DFT results

According to DFT (r2SCAN), an NbOI2-type monolayer of NbOBr2 (at +4% strain along the metal-oxygen chain axis with the other axis held, relaxed from a polar start) (remark: not checked against measurements) has a lattice constant along the metal-oxygen chain axis of 4.041 Å, a lattice constant along the halogen-bridged axis of 7.033 Å, a thickness t between the top and bottom planes of atoms of 4.18 Å, a metal dimerization (long minus short metal-metal distance across the halogen bridges) of 1.001 Å, a 2D electric polarization in the plane of the sheet of 232 pC/m and an effective charge from the dipole moment per metal atom divided by its polar displacement of 8.3 e.
At the DFT (LDA) level, an NbOI2-type monolayer of NbOCl2 (at +4% biaxial strain, relaxed from a polar start) (remark: not checked against measurements) shows a lattice constant along the metal-oxygen chain axis of 3.974 Å, a lattice constant along the halogen-bridged axis of 6.854 Å, a thickness t between the top and bottom planes of atoms of 3.77 Å, a metal dimerization (long minus short metal-metal distance across the halogen bridges) of 0.869 Å, a 2D electric polarization in the plane of the sheet of 208 pC/m and an effective charge from the dipole moment per metal atom divided by its polar displacement of 9.0 e.